Relaxed structures from a DFT study of these cases:
- a regular Si-Si bond with added 2 H near the interface of SiO2 on Si0.75Ge0.25(001) strained to Si
- a regular Si-Si bond near the interface of SiO2 on Si0.75Ge0.25(001) strained to Si

They can include metastable forms and reference structures, such as a clean host or a free molecule. Learned potentials proposed many of the starting structures, and made any amorphous part.

A periodic cell (Ge20H8O69Si113), relaxed in r2SCAN:
210
Lattice="10.8886 0 0 0 10.8886 0 0.5327 0.1803 30.2467" pbc="T T T"
O 2.83 8.225 0.126
O 8.339 2.739 0.249
Si 1.667 7.141 0.586
Si 3.952 9.347 0.603
Si 1.299 1.3 0.707
Si 4.426 4.144 0.678
Si 7.269 1.595 0.772
Si 9.451 3.806 0.846
Si 7.481 7.399 0.756
Si 9.167 9.122 0.751
Si 2.825 5.45 1.84
Si 5.602 8.231 1.913
Si 2.856 0.064 1.955
Si 8.344 5.55 1.971
Si 0.126 8.236 1.968
Si 5.716 2.796 2.072
Si 8.323 10.877 2.087
Si 0.072 2.635 2.168
Si 4.235 6.804 3.241
Si 4.247 1.419 3.311
Si 1.529 4.095 3.302
Si 1.509 9.58 3.336
Si 7.038 4.176 3.405
Si 9.739 6.824 3.361
Si 6.879 9.571 3.381
Si 9.649 1.298 3.51
Si 2.911 8.197 4.64
Si 2.911 2.782 4.681
Ge 0.178 5.431 4.742
Ge 5.57 5.48 4.731
Si 8.332 8.209 4.674
Ge 5.546 0.04 4.766
Si 8.354 2.776 4.772
Ge 0.166 10.846 4.829
Ge 1.57 1.42 6.127
Si 4.231 4.093 6.122
Ge 1.58 6.848 6.105
Ge 6.999 6.869 6.12
Si 4.204 9.521 6.119
Ge 6.97 1.421 6.151
Si 9.713 4.079 6.161
Si 9.646 9.487 6.154
Si 0.184 2.748 7.532
Si 5.589 2.773 7.513
Si 2.918 5.456 7.505
Si 8.361 5.457 7.492
Si 0.151 8.165 7.492
Si 5.603 8.221 7.5
Si 2.899 10.9 7.502
Si 8.335 10.891 7.509
Si 6.998 4.105 8.841
Si 1.522 9.528 8.823
Si 4.241 1.401 8.851
Si 9.69 1.374 8.856
Si 1.577 4.083 8.872
Si 4.27 6.837 8.851
Si 9.713 6.804 8.867
Si 6.972 9.554 8.881
Si 8.353 2.758 10.203
Ge 5.634 5.452 10.24
Si 2.905 8.207 10.179
Si 8.348 8.17 10.202
Ge 11.05 10.871 10.23
Si 2.944 2.757 10.258
Ge 0.199 5.423 10.255
Ge 5.585 10.94 10.255
Ge 1.581 1.361 11.63
Si 9.714 4.039 11.617
Ge 1.636 6.816 11.632
Si 9.677 9.488 11.594
Si 4.192 9.556 11.597
Ge 6.967 1.477 11.658
Si 4.298 4.096 11.667
Ge 7.026 6.824 11.67
Si 11.056 8.128 12.936
Si 5.556 8.231 12.925
Si 8.314 10.876 12.9
Si 11.081 2.708 12.985
Si 8.415 5.386 13.015
Si 5.621 2.836 13.147
Si 3.036 5.477 13.064
Si 2.895 10.867 13.062
Si 9.678 1.289 14.238
Si 6.93 9.563 14.238
Si 1.602 4.077 14.286
Si 9.765 6.776 14.334
Si 1.487 9.426 14.329
Si 4.237 1.381 14.421
Si 7.081 4.179 14.539
Si 4.388 6.908 14.457
Si 8.089 7.951 15.468
Si 10.811 10.616 15.576
Si 8.434 2.629 15.705
Si 3.071 2.946 15.73
Ge 11.164 5.394 15.735
Ge 6.37 6.22 15.761
Si 2.865 8.157 15.761
Ge 5.635 10.904 15.765
H 4.151 3.928 15.975
O 0.845 0.611 16.603
Si 10.154 3.61 16.933
Si 9.185 9.47 16.936
Si 7.306 1.092 17.079
Si 1.835 6.53 17.137
Si 4.019 9.719 17.053
O 2.386 2.556 17.197
Si 0.869 1.986 17.451
O 8.28 10.725 17.511
H 3.1 10.739 17.62
O 3.041 5.565 17.693
Ge 6.179 6.7 18.171
O 5.099 3.847 18.319
H 9.718 4.035 18.275
O 9.868 8.806 18.264
O 6.821 1.849 18.444
O 0.987 7.079 18.418
Si 4.343 5.284 18.655
Si 5.136 8.707 18.797
O 0.525 1.516 18.957
O 9.414 6.342 19.114
Si 10.493 7.564 19.096
Si 6.348 3.216 19.157
O 7.612 4.242 19.323
Si 7.92 5.839 19.552
O 5.925 9.865 19.659
O 4.175 7.975 19.929
H 3.839 5.214 20.039
Si 10.934 1.27 20.466
O 5.793 2.915 20.634
O 10.884 8.092 20.573
O 9.316 1.173 20.711
O 0.637 10.714 20.948
O 7.877 6.177 21.147
O 4.522 0.697 21.206
Si 5.623 10.408 21.163
O 0.574 2.547 21.277
O 3.193 2.93 21.287
Si 4.421 7.772 21.522
Si 4.634 2.273 21.552
Si 10.837 9.372 21.56
O 7.002 0.133 21.711
O 1.584 4.94 21.825
O 9.268 9.697 21.837
Si 8.59 0.279 21.868
Si 1.781 3.317 21.999
O 5.481 6.627 21.951
O 2.961 7.34 22.047
O 5.028 9.184 22.061
Si 6.921 6.077 22.449
Si 2.299 6.052 22.761
O 6.853 4.527 22.91
O 0.697 9.025 22.944
O 5.115 2.511 23.081
O 8.847 0.955 23.311
O 1.693 2.801 23.52
O 3.518 5.248 23.463
O 7.462 6.959 23.7
Si 6.15 3.451 23.895
O 1.274 6.614 23.871
H 2.151 3.26 24.231
Si 0.538 8.02 24.198
O 9.868 7.713 24.393
Si 8.136 1.19 24.737
O 7.214 2.516 24.661
O 5.345 4.289 25.021
Si 3.962 5.108 25
Si 8.465 7.2 24.955
O 7.235 10.773 25.131
O 1.156 8.669 25.529
O 2.759 4.234 25.644
O 4.123 6.58 25.62
O 9.327 1.452 25.796
O 8.675 5.798 25.752
O 7.91 8.342 25.97
O 5.409 8.898 26.016
H 2.756 10.58 25.967
Si 6.881 9.58 26.179
O 0.735 2.741 26.472
Si 2.058 9.465 26.613
Si 4.519 7.718 26.702
Si 10.129 2.27 26.927
Si 2.019 3.6 26.931
Si 8.931 5.212 27.241
O 3.158 8.418 27.231
O 9.302 3.631 27.258
O 3.098 2.644 27.656
O 5.222 4.248 27.71
O 6.951 10.258 27.653
O 1.084 10.048 27.767
O 1.636 4.845 27.869
O 10.158 6.057 27.917
O 5.357 6.929 27.859
O 5.396 1.527 27.977
O 7.564 5.422 28.071
O 10.315 1.238 28.168
Si 4.563 2.876 28.296
Si 5.99 5.524 28.382
Si 6.162 0.296 28.719
Si 0.556 5.595 28.8
Si 11.016 10.81 28.819
O 9.928 9.761 29.414
O 1.341 6.814 29.515
O 5.097 10.245 29.504
H 7.753 7.345 29.564
O 7.222 0.975 29.721
O 4.447 3.143 29.89
O 10.907 4.513 29.86
H 2.349 2.42 29.959
O 5.781 5.414 29.99
O 0.964 0.361 30.126

A periodic cell (Ge20H8O69Si113), relaxed in r2SCAN:
210
Lattice="10.8886 0 0 0 10.8886 0 0.5327 0.1803 30.2467" pbc="T T T"
O 2.816 8.196 0.149
O 8.328 2.712 0.244
Si 4.41 4.119 0.647
Si 1.661 7.101 0.596
Si 3.937 9.319 0.623
Si 1.282 1.278 0.717
Si 7.452 7.375 0.746
Si 9.141 9.105 0.732
Si 7.248 1.573 0.765
Si 9.449 3.774 0.833
Si 2.809 5.412 1.845
Si 5.578 8.195 1.931
Si 2.824 0.032 1.97
Si 8.319 5.52 1.956
Si 0.09 8.2 1.957
Si 5.681 2.767 2.06
Si 8.284 10.844 2.087
Si 0.039 2.598 2.18
Si 4.209 1.396 3.321
Si 1.492 4.064 3.309
Si 4.199 6.769 3.254
Si 1.463 9.545 3.339
Si 6.998 4.148 3.395
Si 9.694 6.801 3.366
Si 6.843 9.543 3.397
Si 9.602 1.266 3.516
Si 2.858 8.157 4.647
Si 2.859 2.747 4.697
Ge 5.52 5.434 4.74
Si 8.283 8.175 4.698
Si 8.297 2.742 4.774
Ge 0.126 5.398 4.75
Ge 0.109 10.805 4.835
Ge 5.495 10.895 4.781
Ge 1.504 1.383 6.139
Si 4.166 4.06 6.144
Ge 1.521 6.816 6.121
Ge 6.93 6.829 6.135
Si 4.139 9.484 6.132
Ge 6.913 1.395 6.168
Si 9.646 4.045 6.169
Si 9.591 9.461 6.181
Si 5.512 2.73 7.534
Si 10.993 2.705 7.545
Si 2.846 5.422 7.534
Si 8.279 5.409 7.508
Si 10.98 8.129 7.517
Si 5.524 8.174 7.52
Si 2.821 10.853 7.517
Si 8.267 10.864 7.538
Si 4.162 1.344 8.867
Si 9.611 1.35 8.901
Si 1.484 4.043 8.888
Si 6.902 4.067 8.871
Si 4.184 6.806 8.898
Si 9.627 6.767 8.869
Si 1.45 9.494 8.867
Si 6.893 9.51 8.893
Si 8.236 2.718 10.248
Si 8.271 8.131 10.215
Si 2.82 8.175 10.249
Si 2.852 2.702 10.255
Ge 5.549 5.421 10.289
Ge 10.968 5.378 10.264
Ge 10.958 10.825 10.278
Ge 5.49 10.865 10.278
Si 9.567 9.439 11.643
Ge 1.502 1.323 11.659
Ge 6.864 1.382 11.69
Si 4.183 4.038 11.669
Si 9.558 4.05 11.652
Ge 1.484 6.783 11.651
Ge 6.953 6.815 11.709
Si 4.134 9.501 11.69
Si 10.915 2.663 12.932
Si 2.869 5.408 13.029
Si 10.91 8.075 13.012
Si 5.522 8.18 13.043
Si 8.175 10.769 12.983
Si 5.499 2.749 13.131
Si 8.298 5.417 13.122
Si 2.812 10.829 13.124
Si 9.58 1.227 14.215
Si 1.364 4.058 14.217
Si 4.262 6.781 14.414
Si 1.4 9.357 14.358
Si 4.15 1.354 14.494
Si 6.921 4.098 14.5
Si 9.626 6.8 14.532
Si 6.836 9.506 14.472
Si 8.347 2.614 15.623
Si 2.818 2.934 15.615
H 3.739 4.109 15.644
Si 10.874 10.725 15.59
Si 2.829 8.076 15.729
Ge 11.102 5.392 15.815
Si 8.247 8.217 15.86
Ge 5.546 10.944 15.942
Ge 5.738 5.632 15.956
O 1.06 0.862 16.291
Si 10.01 3.604 16.906
Si 3.971 9.561 17.105
Si 9.383 9.797 17.13
Si 7.28 1.24 17.164
O 2.215 2.797 17.17
Si 1.899 6.466 17.172
Si 0.777 2.048 17.365
H 4.34 3.114 17.463
Si 4.435 4.578 17.576
Ge 6.987 7.104 17.578
O 8.342 10.97 17.693
O 3.06 5.469 17.79
H 3.01 10.434 17.838
H 9.558 3.983 18.251
O 6.798 2.26 18.36
O 1.167 7.226 18.416
O 10.043 9.018 18.424
Si 5.376 8.553 18.636
O 0.434 1.3 18.759
O 5.395 4.609 18.913
Si 10.732 7.745 19.175
Si 6.552 3.542 19.334
O 9.707 6.488 19.275
O 7.895 4.441 19.488
Si 8.155 6.058 19.514
O 5.928 9.884 19.458
O 4.741 7.572 19.792
Si 11.032 1.317 20.348
O 11.192 8.241 20.643
O 9.441 1.26 20.718
O 6.078 2.938 20.736
O 0.799 2.68 20.876
Si 5.709 10.416 20.98
O 0.813 10.866 20.985
O 4.683 0.767 21.139
O 7.843 6.472 21.069
O 3.412 3.044 21.176
Si 4.616 7.689 21.405
Si 4.814 2.334 21.531
O 7.139 10.93 21.497
O 1.705 5.018 21.614
Si 11.044 9.522 21.617
Si 8.68 0.319 21.816
Si 1.933 3.403 21.759
O 3.087 7.351 21.801
O 5.081 9.186 21.834
O 9.459 9.79 21.847
O 5.543 6.632 22.189
Si 7.058 6.16 22.46
Si 2.378 6.126 22.58
O 7.058 4.59 22.896
O 0.854 9.217 23.034
O 5.216 2.59 23.081
O 8.757 1.021 23.263
O 1.707 2.837 23.253
O 3.507 5.296 23.39
O 1.331 6.713 23.654
O 7.663 7.03 23.682
Si 6.255 3.558 23.872
H 2.152 3.236 24.007
Si 0.681 8.095 24.183
O 10.02 7.807 24.454
Si 8.118 1.234 24.724
O 7.248 2.601 24.712
O 5.41 4.451 24.929
Si 3.962 5.157 24.921
Si 8.607 7.273 24.971
O 7.213 10.823 25.132
O 1.369 8.602 25.537
O 2.811 4.201 25.561
O 4.037 6.611 25.604
O 9.35 1.439 25.75
O 8.772 5.86 25.762
O 8.008 8.416 25.96
O 5.475 8.845 25.953
H 2.802 10.627 26.05
Si 6.91 9.593 26.158
O 0.769 2.711 26.365
Si 4.561 7.705 26.677
Si 2.147 9.466 26.661
Si 2.039 3.587 26.841
Si 10.173 2.257 26.867
O 9.371 3.632 27.206
Si 8.972 5.208 27.23
O 3.277 8.471 27.303
O 3.089 2.634 27.612
O 6.93 10.235 27.649
O 5.246 4.19 27.665
O 1.607 4.819 27.783
O 5.407 6.873 27.793
O 1.092 9.987 27.775
O 5.357 1.477 27.971
O 7.585 5.357 28.037
O 10.159 6.05 27.972
O 10.367 1.226 28.11
Si 4.549 2.844 28.266
Si 6.01 5.467 28.339
Si 6.143 0.266 28.721
Si 0.578 5.544 28.792
Si 11.023 10.792 28.799
O 9.91 9.771 29.403
O 1.387 6.746 29.507
O 5.098 10.215 29.531
H 7.702 7.322 29.557
O 7.207 0.967 29.704
O 4.419 3.128 29.856
O 10.942 4.452 29.856
O 5.773 5.374 29.947
H 2.342 2.415 29.989
O 0.963 0.348 30.109

A periodic cell (Ge20H8O69Si113, charge +1, net moment 1 μB), relaxed in r2SCAN:
210
Lattice="10.8886 0 0 0 10.8886 0 0.5327 0.1803 30.2467" pbc="T T T"
O 2.823 8.189 0.157
O 8.338 2.696 0.254
Si 4.412 4.114 0.629
Si 1.663 7.096 0.586
Si 3.949 9.312 0.611
Si 1.285 1.263 0.701
Si 9.143 9.094 0.732
Si 7.256 1.554 0.752
Si 9.454 3.77 0.826
Si 7.457 7.361 0.75
Si 2.82 5.409 1.85
Si 5.587 8.189 1.936
Si 2.834 0.025 1.965
Si 8.324 5.509 1.967
Si 0.097 8.194 1.964
Si 5.685 2.757 2.051
Si 8.297 10.836 2.096
Si 0.061 2.599 2.174
Si 4.221 1.386 3.315
Si 1.508 4.059 3.312
Si 4.209 6.765 3.254
Si 1.477 9.538 3.334
Si 7.002 4.133 3.392
Si 9.706 6.79 3.367
Si 6.857 9.534 3.4
Si 9.621 1.267 3.507
Si 2.877 2.739 4.708
Ge 5.535 5.431 4.748
Si 2.872 8.153 4.664
Si 8.299 8.167 4.711
Si 8.312 2.737 4.787
Ge 0.142 5.393 4.76
Ge 0.128 10.802 4.842
Ge 5.51 10.892 4.788
Ge 1.523 1.374 6.146
Si 4.19 4.052 6.149
Ge 1.536 6.807 6.131
Ge 6.948 6.819 6.143
Si 4.161 9.481 6.139
Ge 6.932 1.383 6.175
Si 9.668 4.04 6.177
Si 9.614 9.454 6.185
Si 8.304 5.407 7.53
Si 11.002 8.125 7.54
Si 5.545 8.169 7.538
Si 2.847 10.85 7.539
Si 5.542 2.729 7.557
Si 11.017 2.7 7.566
Si 2.864 5.41 7.55
Si 8.291 10.854 7.555
Si 4.186 1.349 8.883
Si 9.639 1.339 8.912
Si 1.51 4.036 8.911
Si 6.942 4.059 8.893
Si 4.206 6.792 8.901
Si 9.648 6.765 8.892
Si 1.479 9.486 8.883
Si 6.92 9.502 8.908
Si 2.881 2.701 10.298
Si 8.287 2.713 10.284
Ge 5.57 5.409 10.306
Ge 10.991 5.373 10.297
Si 8.291 8.125 10.252
Si 2.848 8.157 10.268
Ge 10.992 10.824 10.301
Ge 5.525 10.874 10.295
Ge 1.529 1.318 11.692
Ge 6.896 1.394 11.711
Si 4.222 4.036 11.71
Si 9.615 4.027 11.706
Ge 1.515 6.768 11.676
Ge 6.966 6.79 11.727
Si 9.6 9.443 11.663
Si 4.171 9.493 11.679
Si 10.996 2.669 13.031
Si 10.938 8.067 13.031
Si 8.221 10.796 13.003
Si 2.905 5.408 13.078
Si 8.294 5.372 13.145
Si 5.545 8.181 13.051
Si 2.855 10.808 13.125
Si 5.544 2.749 13.187
Si 9.599 1.252 14.278
Si 1.49 4.034 14.342
Si 4.258 6.825 14.436
Si 1.434 9.363 14.359
Si 6.882 9.504 14.448
Si 4.196 1.311 14.498
Si 9.635 6.754 14.497
Si 6.942 4.098 14.604
Si 10.939 10.74 15.602
Si 2.995 2.892 15.742
Si 8.388 2.612 15.759
Ge 11.077 5.374 15.816
Si 2.816 8.095 15.778
Si 8.306 8.209 15.793
H 4.066 3.907 15.867
Ge 5.596 10.904 15.939
Ge 5.74 5.736 15.974
O 1.116 0.896 16.279
Si 10.11 3.584 17.013
Si 3.962 9.612 17.122
Si 9.483 9.707 17.087
Si 7.353 1.1 17.217
Si 1.8 6.477 17.166
O 2.426 2.668 17.294
Si 0.921 2.035 17.422
Ge 6.973 7.263 17.529
O 2.899 5.379 17.688
O 8.416 10.822 17.65
Si 4.495 5.035 17.817
H 3.008 10.543 17.784
O 5.065 3.536 18.166
H 9.701 3.952 18.381
O 10.054 8.912 18.395
O 1.116 7.127 18.487
O 6.994 1.883 18.601
Si 5.383 8.679 18.672
O 0.486 1.265 18.776
O 7.511 4.476 19.031
H 4.954 5.796 18.986
Si 6.385 3.293 19.099
O 9.591 6.386 19.207
Si 10.646 7.629 19.197
Si 7.999 6.013 19.356
O 5.988 9.978 19.485
O 4.745 7.742 19.856
Si 11.015 1.295 20.356
O 5.895 3.189 20.619
O 9.419 1.266 20.705
O 11.045 8.148 20.675
O 0.741 2.677 20.895
O 7.715 6.283 20.939
O 4.654 0.889 21.009
Si 5.688 10.539 20.985
O 0.744 10.805 20.966
O 3.31 3.111 21.202
Si 4.74 2.439 21.467
Si 4.612 7.823 21.469
O 7.08 0.194 21.567
O 1.642 5.08 21.63
Si 10.937 9.477 21.598
Si 8.652 0.354 21.82
Si 1.835 3.456 21.783
O 3.091 7.404 21.825
O 9.353 9.781 21.802
O 5.028 9.342 21.87
O 5.575 6.795 22.252
Si 7.047 6.153 22.414
Si 2.374 6.167 22.586
O 6.987 4.607 22.901
O 5.205 2.598 23.008
O 0.753 9.206 23.015
O 8.817 1.013 23.281
O 1.59 2.913 23.28
O 3.513 5.313 23.364
O 7.827 6.998 23.557
O 1.364 6.749 23.696
Si 6.216 3.542 23.855
H 2.031 3.321 24.033
Si 0.696 8.127 24.21
O 10.075 7.798 24.606
Si 8.115 1.227 24.715
O 7.223 2.578 24.67
O 5.356 4.391 24.936
Si 3.938 5.152 24.905
Si 8.62 7.243 24.946
O 7.207 10.811 25.11
O 2.756 4.226 25.539
O 1.453 8.723 25.487
O 4.042 6.596 25.605
O 8.725 5.827 25.748
O 9.316 1.441 25.777
O 7.937 8.37 25.898
O 5.431 8.86 25.95
Si 6.884 9.579 26.124
H 2.891 10.683 26.194
O 0.759 2.702 26.383
Si 4.55 7.696 26.677
Si 2.188 9.498 26.694
Si 2.034 3.584 26.833
Si 10.16 2.251 26.879
O 9.366 3.628 27.228
Si 8.969 5.204 27.222
O 3.266 8.44 27.329
O 3.113 2.638 27.574
O 6.932 10.218 27.624
O 5.276 4.185 27.667
O 1.624 4.8 27.806
O 5.417 6.873 27.788
O 1.092 9.974 27.795
O 10.174 6.051 27.935
O 5.372 1.473 27.978
O 10.361 1.218 28.124
O 7.604 5.371 28.066
Si 4.562 2.844 28.249
Si 6.023 5.473 28.336
Si 6.158 0.249 28.701
Si 0.577 5.546 28.776
Si 11.016 10.781 28.803
O 9.901 9.756 29.407
O 1.382 6.745 29.507
O 5.114 10.201 29.525
H 7.708 7.309 29.563
O 7.227 0.936 29.698
O 4.408 3.132 29.842
H 2.343 2.377 29.95
O 10.924 4.47 29.851
O 5.772 5.379 29.949
O 0.938 0.329 30.134

A periodic cell (Ge20H8O69Si113, charge +2), relaxed in r2SCAN:
210
Lattice="10.8886 0 0 0 10.8886 0 0.5327 0.1803 30.2467" pbc="T T T"
O 2.823 8.192 0.158
O 8.341 2.696 0.256
Si 4.411 4.116 0.611
Si 1.661 7.098 0.57
Si 3.95 9.315 0.597
Si 1.281 1.258 0.683
Si 7.257 1.553 0.738
Si 7.453 7.357 0.736
Si 9.139 9.093 0.713
Si 9.458 3.772 0.815
Si 2.821 5.41 1.845
Si 5.588 8.189 1.93
Si 2.832 0.027 1.958
Si 5.682 2.757 2.043
Si 8.32 5.51 1.962
Si 0.092 8.197 1.957
Si 8.3 10.834 2.09
Si 0.069 2.601 2.165
Si 4.208 6.768 3.242
Si 4.22 1.386 3.304
Si 1.51 4.062 3.303
Si 1.477 9.539 3.32
Si 7 4.132 3.378
Si 9.704 6.792 3.357
Si 6.859 9.535 3.39
Si 9.624 1.272 3.491
Si 2.877 2.739 4.707
Ge 5.536 5.435 4.744
Si 2.871 8.154 4.664
Si 8.299 8.168 4.711
Si 8.311 2.738 4.785
Ge 0.143 5.395 4.756
Ge 0.128 10.803 4.837
Ge 5.511 10.894 4.783
Ge 1.522 1.373 6.138
Si 4.193 4.055 6.14
Ge 1.535 6.806 6.125
Ge 6.948 6.818 6.137
Si 4.163 9.484 6.131
Ge 6.931 1.381 6.167
Si 9.669 4.042 6.168
Si 9.615 9.457 6.178
Si 8.305 5.407 7.532
Si 11.004 8.127 7.543
Si 5.545 8.17 7.54
Si 2.848 10.85 7.542
Si 5.543 2.732 7.558
Si 11.016 2.701 7.568
Si 2.865 5.411 7.553
Si 8.291 10.856 7.557
Si 9.639 1.34 8.91
Si 4.186 1.351 8.879
Si 1.512 4.035 8.907
Si 6.944 4.059 8.891
Si 4.207 6.792 8.899
Si 9.649 6.766 8.889
Si 1.482 9.486 8.882
Si 6.922 9.502 8.904
Si 2.882 2.701 10.307
Si 8.287 2.713 10.293
Ge 5.572 5.411 10.312
Ge 10.994 5.374 10.303
Si 8.291 8.125 10.261
Si 2.848 8.156 10.278
Ge 10.994 10.826 10.307
Ge 5.527 10.875 10.3
Ge 1.53 1.317 11.694
Ge 6.896 1.395 11.713
Si 4.226 4.037 11.712
Si 9.617 4.029 11.708
Ge 1.516 6.766 11.681
Ge 6.968 6.79 11.731
Si 9.603 9.444 11.665
Si 4.174 9.494 11.68
Si 10.997 2.669 13.042
Si 10.939 8.067 13.043
Si 8.222 10.795 13.012
Si 2.908 5.406 13.09
Si 5.545 8.181 13.065
Si 2.857 10.807 13.134
Si 5.546 2.751 13.198
Si 8.296 5.372 13.157
Si 9.597 1.253 14.284
Si 1.492 4.034 14.35
Si 4.259 6.823 14.446
Si 1.439 9.361 14.365
Si 4.198 1.31 14.502
Si 9.635 6.754 14.507
Si 6.885 9.506 14.456
Si 6.943 4.101 14.614
Si 10.942 10.741 15.611
Si 8.392 2.613 15.773
Si 2.998 2.892 15.755
Ge 11.079 5.373 15.83
Si 2.818 8.095 15.791
Si 8.306 8.209 15.808
H 4.073 3.903 15.874
Ge 5.598 10.906 15.949
Ge 5.741 5.739 15.991
O 1.116 0.911 16.267
Si 10.112 3.585 17.028
Si 3.965 9.616 17.128
Si 9.489 9.708 17.101
Si 7.355 1.101 17.231
Si 1.803 6.477 17.182
O 2.429 2.666 17.303
Si 0.923 2.031 17.433
Ge 6.975 7.261 17.541
O 2.901 5.375 17.692
O 8.418 10.822 17.654
Si 4.495 5.034 17.837
H 3.009 10.55 17.784
O 5.07 3.535 18.169
H 9.703 3.955 18.394
O 10.059 8.91 18.403
O 1.117 7.127 18.498
O 6.996 1.883 18.611
Si 5.382 8.681 18.683
O 0.481 1.244 18.771
O 7.513 4.475 19.032
H 4.953 5.795 19.005
Si 6.386 3.293 19.111
O 9.592 6.386 19.209
Si 10.649 7.628 19.213
Si 8.003 6.008 19.367
O 5.99 9.98 19.486
O 4.736 7.744 19.855
Si 11.019 1.289 20.357
O 5.893 3.193 20.627
O 9.424 1.262 20.703
O 11.045 8.148 20.687
O 0.748 2.678 20.87
O 7.716 6.281 20.944
O 4.659 0.89 21.01
Si 5.691 10.54 20.991
O 0.751 10.803 20.971
O 3.311 3.11 21.205
Si 4.739 2.439 21.475
Si 4.606 7.822 21.473
O 7.086 0.189 21.566
O 1.642 5.082 21.618
Si 10.944 9.479 21.612
Si 8.656 0.355 21.825
Si 1.831 3.458 21.774
O 3.084 7.406 21.825
O 9.362 9.785 21.817
O 5.03 9.34 21.87
O 5.568 6.787 22.244
Si 7.039 6.15 22.418
Si 2.371 6.164 22.582
O 6.986 4.604 22.904
O 5.206 2.595 23.015
O 0.764 9.206 23.026
O 8.814 1.028 23.281
O 1.569 2.916 23.268
O 3.511 5.31 23.356
O 7.81 7.002 23.56
O 1.364 6.742 23.697
Si 6.215 3.542 23.861
H 2.008 3.32 24.023
Si 0.694 8.117 24.212
O 10.069 7.788 24.592
Si 8.113 1.23 24.715
O 7.221 2.582 24.682
O 5.354 4.396 24.937
Si 3.934 5.153 24.898
Si 8.615 7.241 24.942
O 7.207 10.812 25.103
O 2.754 4.225 25.532
O 1.437 8.701 25.505
O 4.034 6.596 25.601
O 8.717 5.824 25.745
O 9.312 1.436 25.782
O 7.942 8.37 25.899
O 5.433 8.858 25.937
Si 6.886 9.577 26.113
H 2.878 10.679 26.168
O 0.757 2.7 26.377
Si 4.55 7.698 26.666
Si 2.188 9.496 26.687
Si 2.032 3.582 26.822
Si 10.159 2.251 26.875
O 9.367 3.628 27.232
Si 8.966 5.203 27.215
O 3.274 8.449 27.328
O 3.11 2.636 27.569
O 6.931 10.215 27.617
O 5.274 4.187 27.664
O 1.626 4.796 27.804
O 5.418 6.877 27.781
O 1.107 9.979 27.804
O 10.171 6.052 27.93
O 5.373 1.477 27.975
O 10.366 1.223 28.128
O 7.605 5.369 28.07
Si 4.558 2.845 28.238
Si 6.023 5.476 28.324
Si 6.159 0.25 28.686
Si 0.577 5.548 28.761
Si 11.015 10.781 28.795
O 9.896 9.752 29.393
O 1.382 6.748 29.497
O 5.116 10.207 29.52
H 7.7 7.305 29.551
O 7.229 0.933 29.691
O 4.399 3.132 29.836
H 2.336 2.36 29.921
O 10.928 4.48 29.85
O 5.769 5.384 29.942
O 0.916 0.318 30.149
